Computed values

At the MACE-MPA-0 (machine-learned potential) level, PSbSiZn (I2<sub>1</sub>2<sub>1</sub>2<sub>1</sub>) shows a min. optical phonon freq. at Γ (imag. as negative) of 68.16 1/cm.

According to MACE-MPA-0 (machine-learned potential), CaOS (Imm2) (remark: doubtful: it relaxed to a cell whose proportions differ from the given one's by over 8%) has a min. optical phonon freq. at Γ (imag. as negative) of -37.53 1/cm.

According to GGA-PBEsol, AlGa (R-3m) (-1% biaxial strain in the (0001) plane) (remark: doubtful: the k-mesh, or the interpolation on it, may be too coarse) has a min. optical phonon freq. at Γ (imag. as negative) of 90.85 1/cm.

According to WC, CaSn<sub>4</sub>Sr (P2/m) has a min. optical phonon freq. at Γ (imag. as negative) of 19.86 1/cm.

At the PET-MAD-S 1.6 (machine-learned potential) level, Ba4SiF4 (C2/m) shows a min. optical phonon freq. at Γ (imag. as negative) of 44.45 1/cm.

According to SevenNet-0 (machine-learned potential), Ag<sub>2</sub>Cu<sub>4</sub>MoTi (P-4m2) has a min. optical phonon freq. at Γ (imag. as negative) of 74.75 1/cm.

According to SevenNet-l3i5 (machine-learned potential), Co4Cu3Ni (Immm) has a min. optical phonon freq. at Γ (imag. as negative) of 135.8 1/cm.

According to SevenNet-l3i5 (machine-learned potential), Ni<sub>4</sub>Rh (I4/m) has a min. optical phonon freq. at Γ (imag. as negative) of 165.4 1/cm.

At the PET-OMat-S (machine-learned potential) level, Ag<sub>2</sub>SbSnTe<sub>4</sub> (P2/m) shows a min. optical phonon freq. at Γ (imag. as negative) of 20.61 1/cm.

At the PET-OMat-S (machine-learned potential) level, MnPd8 (I4/mmm) shows a min. optical phonon freq. at Γ (imag. as negative) of 111.2 1/cm.

According to PET-OMat-S (machine-learned potential), As<sub>2</sub>NbTa (Imm2) (+1.2% biaxial strain in the (001) plane) has a min. optical phonon freq. at Γ (imag. as negative) of 129.5 1/cm.

According to EAM (force field), CoNi<sub>4</sub>Pd<sub>3</sub> (I4/mmm) has a min. optical phonon freq. at Γ (imag. as negative) of 104.5 1/cm.

At the PET-OMat-S (machine-learned potential) level, Ag<sub>2</sub>Cu<sub>3</sub>PdSn<sub>6</sub> (P3m1) shows a min. optical phonon freq. at Γ (imag. as negative) of 34.50 1/cm.

According to PET-MAD-S 1.6+D3(BJ) (machine-learned potential), C<sub>2</sub>H<sub>6</sub>N<sub>4</sub>Se<sub>2</sub> (P2<sub>1</sub>/c) (at 1.5 GPa) has a min. optical phonon freq. at Γ (imag. as negative) of 64.83 1/cm.

At the PET-OMAD-S (machine-learned potential) level, La2OsRhSi4 (Amm2) shows a min. optical phonon freq. at Γ (imag. as negative) of 96.35 1/cm.

According to HSE, BeN<sub>2</sub>OZn<sub>3</sub> (P4/mmm) has a min. optical phonon freq. at Γ (imag. as negative) of 97.15 1/cm.